Calculated properties

Within PET-OMat-S (machine-learned potential), Pd2SiGe (P21) is found to have a volume of 15.8 Å3/atom.

Within SCAN, the (11-20) surface of GaAl2P2As (P3m1, No. 156) (5.9 Å film) is found to have an E_vac − E_VBM of 5.67 eV.

The (10-10) surface of WZ GaAs (3.5 Å film) was studied in PET-OMat-S+D3(BJ) (machine-learned potential), where its surface formation energy equals 0.61 J m-2. Experiment gives GaAs (F-43m) a surface energy of 0.76 J/m² ((110) face, fracture surface energy).

TiCl4 (P2/c, No. 13) was studied in PBE+D3(BJ), where its formation energy per atom equals -1.68 eV per atom.

A two-dimensional structure of PtZrP2F2 (Pm, No. 6) (1 layer) was studied in rev-vdW-DF2, where its energy of cleavage equals 0.28 J m-2.

Within PBE0@PBE, Mg2H4MoWO10 (P1, No. 1) is found to have a computed band gap of 6.78 eV.

In2AlSb3 (I-4m2) was studied in MACE-MPA-0 (machine-learned potential), where its volume equals 33.8 Å3/atom.

Within PBE, Cu_Al in CsCl-type RhAl (1 in 16) is found to have a length of lattice vector a of 2.999 Å, a mean distance between the dopant and its 8 nearest neighbours of 2.629 Å and a lattice volume change on a per-atom basis of -0.273 %.